When MoRu2Al in Fm-3m is calculated with DFT (r2SCAN), the elastic stiffness c44 is 120.7 GPa, the Poisson's ratio (Voigt–Reuss–Hill average) is 0.339, the aggregate compressional wave velocity VP is 6.386 km s⁻¹, the isotropic aggregate VS is 3.149 km s⁻¹ and the elastic Debye temperature θD is 436.0 K. We ran PET-OMAD-S (machine-learned potential) on Ta₃W₂C₅ in #139 and found that its elastic stiffness c44 is 102.0 GPa, its Poisson's ratio (Voigt–Reuss–Hill average) is 0.303, its aggregate compressional wave velocity VP is 5.895 km s⁻¹, its isotropic aggregate VS is 3.134 km s⁻¹ and its elastic Debye temperature θD is 473.4 K. When AuCu₃OS in #160 (lattice fixed to that of AgCu₃OS) is calculated with MACE-MPA-0 (machine-learned potential) (remark: doubtful: it relaxed to a cell whose proportions differ from the given one's by over 8%), the elastic stiffness c44 is 5.78 GPa, the Poisson's ratio (Voigt–Reuss–Hill average) is 0.456, the aggregate compressional wave velocity VP is 2.779 km s⁻¹, the isotropic aggregate VS is 0.792 km s⁻¹ and the elastic Debye temperature θD is 103.2 K. We ran MACE-MPA-0 (machine-learned potential) on ordered Ge₀.₅Sn₀.₅V₂C₂ in #156 and found that its elastic stiffness c44 is 34.23 GPa, its Poisson's ratio (Voigt–Reuss–Hill average) is 0.393, its aggregate compressional wave velocity VP is 5.625 km s⁻¹, its isotropic aggregate VS is 2.364 km s⁻¹ and its elastic Debye temperature θD is 335.2 K.